Within r²SCAN, Fr2KZnF6 (Fm-3m, #225) is found to have a Zn 3d projected DOS at the Fermi level (states/eV per Zn atom) of 2.16 and a F 2p projected DOS at the Fermi level (states/eV per F atom) of 1.07.
Within r²SCAN, ZrSiSb (P4/nmm, #129) is found to have a Zr 4d projected DOS at the Fermi level (states/eV per Zr atom) of 0.57, a Si 3p projected DOS at the Fermi level (states/eV per Si atom) of 0.13, a Sb 5s projected DOS at the Fermi level (states/eV per Sb atom) of 0.011 and a Sb 5p projected DOS at the Fermi level (states/eV per Sb atom) of 0.23.
Ca3Ni8In4 (P6_3mc, #186) was studied in r²SCAN, where its Ca 3d projected DOS at the Fermi level (states/eV per Ca atom) equals 0.27, its Ni 3d projected DOS at the Fermi level (states/eV per Ni atom) equals 0.74, its In 5s projected DOS at the Fermi level (states/eV per In atom) equals 0.051 and its In 5p projected DOS at the Fermi level (states/eV per In atom) equals 0.51.
Within r²SCAN, La2MgPt2Al3 (Cm, #8) is found to have a La 5d projected DOS at the Fermi level (states/eV per La atom) of 1.34, a La 4f projected DOS at the Fermi level (states/eV per La atom) of 0.092, a Pt 5d projected DOS at the Fermi level (states/eV per Pt atom) of 0.21 and an Al 3p projected DOS at the Fermi level (states/eV per Al atom) of 0.64.
La8CoRh2Pt (P2/m) was studied in r²SCAN, where its La 5d projected DOS at the Fermi level (states/eV per La atom) equals 0.83, its La 4f projected DOS at the Fermi level (states/eV per La atom) equals 0.076, its Co 3d projected DOS at the Fermi level (states/eV per Co atom) equals 0.24, its Rh 4d projected DOS at the Fermi level (states/eV per Rh atom) equals 0.13 and its Pt 5d projected DOS at the Fermi level (states/eV per Pt atom) equals 0.073.
Within r²SCAN, Ba12Ir2Au5 (C2/m, #12) is found to have a Ba 5d projected DOS at the Fermi level (states/eV per Ba atom) of 0.64, an Ir 5d projected DOS at the Fermi level (states/eV per Ir atom) of 0.10 and an Au 5d projected DOS at the Fermi level (states/eV per Au atom) of 0.018.
LaAgInGa2 (I-4m2) was studied in r²SCAN, where its La 5d projected DOS at the Fermi level (states/eV per La atom) equals 0.48, its La 4f projected DOS at the Fermi level (states/eV per La atom) equals 0.065, its Ag 4d projected DOS at the Fermi level (states/eV per Ag atom) equals 0.045, its In 5s projected DOS at the Fermi level (states/eV per In atom) equals 0.012, its In 5p projected DOS at the Fermi level (states/eV per In atom) equals 0.14 and its Ga 4s projected DOS at the Fermi level (states/eV per Ga atom) equals 0.017.
Sc5Sn2Bi (I4/mcm, #140) was studied in r²SCAN, where its Sc 3d projected DOS at the Fermi level (states/eV per Sc atom) equals 1.07, its Sn 5s projected DOS at the Fermi level (states/eV per Sn atom) equals 0.007, its Sn 5p projected DOS at the Fermi level (states/eV per Sn atom) equals 0.20, its Bi 6s projected DOS at the Fermi level (states/eV per Bi atom) equals 0.004 and its Bi 6p projected DOS at the Fermi level (states/eV per Bi atom) equals 0.050.
Within r²SCAN, Mo2Rh3Ir3 (Pm, #6) is found to have a Mo 4d projected DOS at the Fermi level (states/eV per Mo atom) of 0.69, a Rh 4d projected DOS at the Fermi level (states/eV per Rh atom) of 0.66 and an Ir 5d projected DOS at the Fermi level (states/eV per Ir atom) of 0.57.
Within r²SCAN, ZrCu2Al2 (P4/nmm, #129) is found to have a Zr 4d projected DOS at the Fermi level (states/eV per Zr atom) of 1.24, a Cu 3d projected DOS at the Fermi level (states/eV per Cu atom) of 0.12 and an Al 3p projected DOS at the Fermi level (states/eV per Al atom) of 0.25.
Within r²SCAN, ScPd7Si2 (I4/mmm, #139) is found to have a Sc 3d projected DOS at the Fermi level (states/eV per Sc atom) of 0.30, a Pd 4d projected DOS at the Fermi level (states/eV per Pd atom) of 0.13 and a Si 3p projected DOS at the Fermi level (states/eV per Si atom) of 0.33.
Within r²SCAN, La8Ga2Ge (C2/m) is found to have a La 5d projected DOS at the Fermi level (states/eV per La atom) of 0.97, a La 4f projected DOS at the Fermi level (states/eV per La atom) of 0.10, a Ga 4s projected DOS at the Fermi level (states/eV per Ga atom) of 0.022, a Ga 4p projected DOS at the Fermi level (states/eV per Ga atom) of 0.25, a Ge 4s projected DOS at the Fermi level (states/eV per Ge atom) of 0.023 and a Ge 4p projected DOS at the Fermi level (states/eV per Ge atom) of 0.23.
LaRh2Zn2B (P4/mmm) was studied in r²SCAN, where its La 5d projected DOS at the Fermi level (states/eV per La atom) equals 0.50, its La 4f projected DOS at the Fermi level (states/eV per La atom) equals 0.053, its Rh 4d projected DOS at the Fermi level (states/eV per Rh atom) equals 0.22, its Zn 3d projected DOS at the Fermi level (states/eV per Zn atom) equals 0.007 and its B 2p projected DOS at the Fermi level (states/eV per B atom) equals 0.090.
Sc4Co7Ge6 (Im-3m, #229) was studied in r²SCAN, where its Sc 3d projected DOS at the Fermi level (states/eV per Sc atom) equals 0.29, its Co 3d projected DOS at the Fermi level (states/eV per Co atom) equals 0.35, its Ge 4s projected DOS at the Fermi level (states/eV per Ge atom) equals 0.010 and its Ge 4p projected DOS at the Fermi level (states/eV per Ge atom) equals 0.14.
Within r²SCAN, La3Cu4Ga2 (C2/m) is found to have a La 5d projected DOS at the Fermi level (states/eV per La atom) of 1.26, a La 4f projected DOS at the Fermi level (states/eV per La atom) of 0.11, a Cu 3d projected DOS at the Fermi level (states/eV per Cu atom) of 0.12, a Ga 4s projected DOS at the Fermi level (states/eV per Ga atom) of 0.035 and a Ga 4p projected DOS at the Fermi level (states/eV per Ga atom) of 0.66.
Within r2SCAN+rVV10, TaNb2Se4S2 (Cm, #8) is found to have a Ta 5d projected DOS at the Fermi level (states/eV per Ta atom) of 0.62, a Nb 4d projected DOS at the Fermi level (states/eV per Nb atom) of 0.31, a Se 4p projected DOS at the Fermi level (states/eV per Se atom) of 0.062 and a S 3p projected DOS at the Fermi level (states/eV per S atom) of 0.067.
Within r2SCAN+rVV10, Ta2Se3 (C2/m, #12) is found to have a Ta 5d projected DOS at the Fermi level (states/eV per Ta atom) of 0.27 and a Se 4p projected DOS at the Fermi level (states/eV per Se atom) of 0.069.
Within r²SCAN, Ba2Pd6GaGe (C2/m, #12) is found to have a Ba 5d projected DOS at the Fermi level (states/eV per Ba atom) of 0.22, a Pd 4d projected DOS at the Fermi level (states/eV per Pd atom) of 0.19, a Ga 4s projected DOS at the Fermi level (states/eV per Ga atom) of 0.032, a Ga 4p projected DOS at the Fermi level (states/eV per Ga atom) of 0.48, a Ge 4s projected DOS at the Fermi level (states/eV per Ge atom) of 0.029 and a Ge 4p projected DOS at the Fermi level (states/eV per Ge atom) of 0.74.
Co2CrAl (Fm-3m, #225) was studied in r²SCAN, where its Co 3d projected DOS at the Fermi level (states/eV per Co atom) equals 0.34, its Cr 3d projected DOS at the Fermi level (states/eV per Cr atom) equals 1.26 and its Al 3p projected DOS at the Fermi level (states/eV per Al atom) equals 0.090.
Pd13Pt2 (P-1, #2) was studied in r²SCAN, where its Pd 4d projected DOS at the Fermi level (states/eV per Pd atom) equals 1.25 and its Pt 5d projected DOS at the Fermi level (states/eV per Pt atom) equals 1.25.
Within r²SCAN, PtSn2 (Pnnm, #58) is found to have a Pt 5d projected DOS at the Fermi level (states/eV per Pt atom) of 0.18, a Sn 5s projected DOS at the Fermi level (states/eV per Sn atom) of 0.066 and a Sn 5p projected DOS at the Fermi level (states/eV per Sn atom) of 0.53.
CrTiTe4 (P2/m, #10) was studied in r2SCAN+rVV10, where its Cr 3d projected DOS at the Fermi level (states/eV per Cr atom) equals 0.22, its Ti 3d projected DOS at the Fermi level (states/eV per Ti atom) equals 0.39, its Te 5s projected DOS at the Fermi level (states/eV per Te atom) equals 0.005 and its Te 5p projected DOS at the Fermi level (states/eV per Te atom) equals 0.34.
Ca6RhPd5 (Cmmm, #65) was studied in r²SCAN, where its Ca 3d projected DOS at the Fermi level (states/eV per Ca atom) equals 0.24, its Rh 4d projected DOS at the Fermi level (states/eV per Rh atom) equals 0.43 and its Pd 4d projected DOS at the Fermi level (states/eV per Pd atom) equals 0.14.
Within r²SCAN, Co2Ni3Pt2 (C2/m, #12) is found to have a Co 3d projected DOS at the Fermi level (states/eV per Co atom) of 0.72, a Ni 3d projected DOS at the Fermi level (states/eV per Ni atom) of 0.82 and a Pt 5d projected DOS at the Fermi level (states/eV per Pt atom) of 0.34.
Within r²SCAN, HfTi3Sb2As2 (P3m1) is found to have a Hf 5d projected DOS at the Fermi level (states/eV per Hf atom) of 0.44, a Ti 3d projected DOS at the Fermi level (states/eV per Ti atom) of 0.77, a Sb 5s projected DOS at the Fermi level (states/eV per Sb atom) of 0.005, a Sb 5p projected DOS at the Fermi level (states/eV per Sb atom) of 0.043, an As 4s projected DOS at the Fermi level (states/eV per As atom) of 0.001 and an As 4p projected DOS at the Fermi level (states/eV per As atom) of 0.025.
Within r2SCAN+rVV10, Cu7As (Pmmn, #59) is found to have a Cu 3d projected DOS at the Fermi level (states/eV per Cu atom) of 0.10, an As 4s projected DOS at the Fermi level (states/eV per As atom) of 0.029 and an As 4p projected DOS at the Fermi level (states/eV per As atom) of 0.46.
Within r²SCAN, TiNbZn4 (Pmmm, #47) is found to have a Ti 3d projected DOS at the Fermi level (states/eV per Ti atom) of 1.42, a Nb 4d projected DOS at the Fermi level (states/eV per Nb atom) of 1.00 and a Zn 3d projected DOS at the Fermi level (states/eV per Zn atom) of 0.020.
SrMn2C2 (I4/mmm, #139) was studied in r²SCAN, where its Sr 4d projected DOS at the Fermi level (states/eV per Sr atom) equals 0.14, its Mn 3d projected DOS at the Fermi level (states/eV per Mn atom) equals 0.45 and its C 2p projected DOS at the Fermi level (states/eV per C atom) equals 0.096.
Cu2Cr3NbS8 (Pmna, #53) was studied in r²SCAN, where its Cu 3d projected DOS at the Fermi level (states/eV per Cu atom) equals 0.020, its Cr 3d projected DOS at the Fermi level (states/eV per Cr atom) equals 0.007, its Nb 4d projected DOS at the Fermi level (states/eV per Nb atom) equals 0.073 and its S 3p projected DOS at the Fermi level (states/eV per S atom) equals 0.013.
Within r²SCAN, MgPdSi2 (P21/m) is found to have a Pd 4d projected DOS at the Fermi level (states/eV per Pd atom) of 0.16 and a Si 3p projected DOS at the Fermi level (states/eV per Si atom) of 0.27.
VInSn4 (P4/mcc, #124) was studied in r²SCAN, where its V 3d projected DOS at the Fermi level (states/eV per V atom) equals 0.75, its In 5s projected DOS at the Fermi level (states/eV per In atom) equals 0.11, its In 5p projected DOS at the Fermi level (states/eV per In atom) equals 0.14, its Sn 5s projected DOS at the Fermi level (states/eV per Sn atom) equals 0.069 and its Sn 5p projected DOS at the Fermi level (states/eV per Sn atom) equals 0.30.
CaPtSb (P-6m2, #187) was studied in r²SCAN, where its Ca 3d projected DOS at the Fermi level (states/eV per Ca atom) equals 0.21, its Pt 5d projected DOS at the Fermi level (states/eV per Pt atom) equals 0.28, its Sb 5s projected DOS at the Fermi level (states/eV per Sb atom) equals 0.024 and its Sb 5p projected DOS at the Fermi level (states/eV per Sb atom) equals 0.55.